Simulation summary

compound & system & theory & remark & result \\
\hline
gas-phase protolysis NiCp2 + HCOOH → Ni(HCOO)Cp + CpH & - & transition-state theory with Eckart tunneling on ωB97M-V//ωB97X-D3(BJ) & this method missed its lab check on rates & base-10 logarithm of the high-pressure-limit probability of reaction per collision at 100 °C -13.8; base-10 logarithm of the high-pressure-limit probability of reaction per collision at 200 °C -12.0; base-10 logarithm of the high-pressure-limit probability of reaction per collision at 300 °C -10.7; base-10 logarithm of the high-pressure-limit probability of reaction per collision at 400 °C -9.8 \\
clean Ru(0001) & reaction AlMe2(OiPr) → AlMe(OiPr)* + Me* (AlMe2(OiPr) = isopropoxodimethylaluminium), supercell area 1.01 nm², p_gas = 10 Pa & transition-state theory on r2SCAN+rVV10 & this method missed its lab check on sticking probabilities; an upper limit; no saddle was found & log10 of the probability of reaction per gas-surface collision at 250 °C 0.0 \\
the gas-phase abstraction ZrCl4 + H → ZrCl3 + HCl & - & transition-state theory with Eckart tunneling on ωB97M-V//ωB97X-D3(BJ) & not checked against measurements & base-10 logarithm of the high-pressure-limit probability of reaction per collision at 100 °C -7.3; base-10 logarithm of the high-pressure-limit probability of reaction per collision at 200 °C -6.0; base-10 logarithm of the high-pressure-limit probability of reaction per collision at 300 °C -5.2; base-10 logarithm of the high-pressure-limit probability of reaction per collision at 400 °C -4.6 \\
amorphous WO₃ with 4.1 × 10¹⁴ OH/cm² (model of W native oxide) & reaction O-H* + SiMe3(NMe2) → O-SiMe3* + HNMe2 (SiMe3(NMe2) = (dimethylamino)trimethylsilane), supercell area 1.46 nm², p_gas = 10 Pa & transition-state theory on optB88-vdW//r2SCAN+rVV10 & r2SCAN+rVV10 missed its lab check on sticking probabilities; a higher saddle may lie on the way; a lower path may exist; no saddle was found; one patch of a glass that a learned potential made; with estimated vibrations & log10 of the probability of reaction per gas-surface collision at 250 °C 0.0 \\
clean Mo(110) & reaction MoO2Cl2 → MoO2Cl* + Cl* at a full inhibitor layer of 1,2,4-triazole (bound by triazole → C2H3N3*; 2.6 per nm²), less one molecule per cell,, supercell area 1.54 nm², p_gas = 10 Pa & transition-state theory on rev-vdW-DF2//r2SCAN+rVV10 & not checked against measurements; an upper limit; with estimated vibrations & log10 of the probability of reaction per gas-surface collision at 400 °C 0.0 \\
a-Al₂O₃ (7.2 OH/nm²) & reaction [C2H5O]* + Mo(NtBu)2(NMe2)2 → NMe2* + [C2H5O]Mo(NtBu)2(NMe2) (Mo(NtBu)2(NMe2)2 = bis(tert-butylimido)bis(dimethylamido)molybdenum) at a full inhibitor layer of ethanol (bound by EtOH + OH* → C2H5O* + H2O; 5.4 per nm²), supercell area 1.11 nm², p_gas = 10 Pa & transition-state theory on ωB97M-V//r2SCAN+rVV10 & not checked against measurements; from a constrained structure, not a true saddle; one patch of a glass that a learned potential made; the constraint may raise the top; the products lie above the transition state; the slab has a lower form; with estimated vibrations & log10 of the probability of reaction per gas-surface collision at 250 °C -18.3 \\
protolytic ligand substitution of WCl₅(g) with (CH₃)₃CNH₂(g) that produces W((CH₃)₃CNH)Cl₄(g) and releases HCl(g) & - & transition-state theory with Eckart tunneling on ωB97M-V//ωB97X-D3(BJ) & this method missed its lab check on rates; strong spin-orbit coupling is left out & base-10 logarithm of the high-pressure-limit probability of reaction per collision at 100 °C -7.6; base-10 logarithm of the high-pressure-limit probability of reaction per collision at 200 °C -7.3; base-10 logarithm of the high-pressure-limit probability of reaction per collision at 300 °C -7.0; base-10 logarithm of the high-pressure-limit probability of reaction per collision at 400 °C -6.8 \\
amorphous SiO2 with 4.1 OH per nm² & reaction [C2H3O2]* + Mo(C6H6)2 → [C2H3O2]Mo(C6H6)* + C6H6 at a full inhibitor layer of acetic acid (bound by AcOH + OH* → C2H3O2* + H2O; 3.4 per nm²), 1.45 nm² cell, gas at 10 Pa & transition-state theory on r2SCAN+rVV10 & not checked against measurements; a structure isn't fully relaxed; from a constrained structure, not a true saddle; one patch of a glass that a learned potential made; the slab has a lower form; with estimated vibrations & log10 of the probability of reaction per gas-surface collision at 250 °C -17.9 \\
clean TiN(100) & reaction [C6H6N]* + Mo(PhEt)2 → [C6H6N]Mo(PhEt)* + PhEt (Mo(PhEt)2 = bis(ethylbenzene)molybdenum) at a full inhibitor layer of aniline (bound by aniline → C6H6N* + ½ H2; 4.5 per nm²), less one molecule per cell,, supercell area 1.78 nm², p_gas = 10 Pa & transition-state theory on r2SCAN+rVV10 & not checked against measurements; a structure isn't fully relaxed; no saddle was found; the products lie above the transition state; with estimated vibrations & log10 of the probability of reaction per gas-surface collision at 250 °C -14.2 \\
vapor-phase conversion of ScCl₃ and CH₃ into ScCl₂ and CH₃Cl by an abstraction mechanism & - & transition-state theory with Eckart tunneling on ωB97M-V//ωB97X-D3(BJ) & not checked against measurements; in ωB97M-V at 300 °C it's limited by the products' separation, so only an upper bound & base-10 logarithm of the high-pressure-limit probability of reaction per collision at 100 °C -18.8; base-10 logarithm of the high-pressure-limit probability of reaction per collision at 200 °C -15.0; base-10 logarithm of the high-pressure-limit probability of reaction per collision at 300 °C -12.7; base-10 logarithm of the high-pressure-limit probability of reaction per collision at 400 °C -11.1 \\
clean Pt(111) & reaction Mo(PhEt)2 → Mo(PhEt)* + PhEt* (Mo(PhEt)2 = bis(ethylbenzene)molybdenum), supercell area 1.07 nm², p_gas = 10 Pa & transition-state theory on r2SCAN+rVV10 & this method missed its lab check on sticking probabilities; a structure isn't fully relaxed; from a constrained structure, not a true saddle; its electronic state is in doubt; with estimated vibrations & log10 of the probability of reaction per gas-surface collision at 250 °C 0.0 \\
the gas-phase silylation Al(CH3)3 + SiH2Cl2 → Al(SiHCl2)(CH3)2 + CH4 & - & transition-state theory with Eckart tunneling on ωB97M-V//ωB97X-D3(BJ) & not checked against measurements & base-10 logarithm of the high-pressure-limit probability of reaction per collision at 100 °C -22.8; base-10 logarithm of the high-pressure-limit probability of reaction per collision at 200 °C -19.2; base-10 logarithm of the high-pressure-limit probability of reaction per collision at 300 °C -16.7; base-10 logarithm of the high-pressure-limit probability of reaction per collision at 400 °C -15.0 \\